Computed values

* In₄GaNSb₄ [#8]: MACE-MPA-0 (machine-learned potential) GH 18.80 GPa, Young's modulus E in the Hill approximation 49.79 GPa, isotropic Poisson ratio (VRH) 0.325, polycrystalline longitudinal sound velocity 3.537 km s⁻¹, speed of sound (shear waves, polycrystal) 1.803 km s⁻¹, θD from elastic constants 194.5 K
* zincblende CdSe [#216]: PBE+D4 GH 13.90 GPa, Young's modulus E in the Hill approximation 38.21 GPa, elastic stiffness coefficient c11 60.89 GPa, elastic stiffness coefficient c12 45.50 GPa, elastic stiffness coefficient c44 20.64 GPa; vs expt.: CdSe (F-43m): Young's modulus 53 GPa (film, on GaSb (211)B substrate, nanoindentation); CdSe (P63mc): shear modulus 15 GPa (polycrystal, 298 K)
* ordered ScCl₁.₅Br₁.₅ [#146]: PBE+D3(BJ) GH 8.52 GPa, Young's modulus E in the Hill approximation 21.47 GPa, elastic stiffness coefficient c11 41.53 GPa, elastic stiffness coefficient c12 14.93 GPa, elastic stiffness coefficient c13 3.29 GPa
* PbSeO3 [P21/m]: PET-MAD-S 1.6 (machine-learned potential) GH 14.36 GPa, Young's modulus E in the Hill approximation 38.96 GPa, isotropic Poisson ratio (VRH) 0.357, polycrystalline longitudinal sound velocity 3.045 km s⁻¹, speed of sound (shear waves, polycrystal) 1.437 km s⁻¹, θD from elastic constants 191.2 K
* VTi2NiSi4 [Pm]: PET-OMat-S (machine-learned potential) GH 57.01 GPa, Young's modulus E in the Hill approximation 151.4 GPa
* BeTeO₄ [#82]: MACE-MPA-0 (machine-learned potential) GH 19.64 GPa, Young's modulus E in the Hill approximation 47.47 GPa, elastic stiffness coefficient c11 60.39 GPa, elastic stiffness coefficient c12 -10.35 GPa, elastic stiffness coefficient c13 25.96 GPa, elastic stiffness coefficient c33 60.04 GPa
* TiMoN₂ [#187]: PET-OMat-S (machine-learned potential) GH 158.7 GPa, Young's modulus E in the Hill approximation 403.2 GPa, elastic stiffness coefficient c11 510.0 GPa, elastic stiffness coefficient c12 182.3 GPa, elastic stiffness coefficient c13 173.2 GPa, elastic stiffness coefficient c33 559.5 GPa
* Nb₄CN₃ [#221], lattice fixed to that of Hf₄CN₃: PET-OMat-S (machine-learned potential) GH 102.0 GPa, Young's modulus E in the Hill approximation 265.3 GPa, elastic stiffness coefficient c11 427.9 GPa, elastic stiffness coefficient c12 117.2 GPa, elastic stiffness coefficient c44 76.56 GPa, isotropic Poisson ratio (VRH) 0.300